Simulation summary

- tin titanium selenide (SnTi3Se8) (P-4, no. 81): SevenNet-0 (machine-learned potential) heat of formation -0.81 eV/atom
- MgMnSSe (Pmm2, no. 25): DFT (PBE) (remark: not the ground state) incompressibility 52 GPa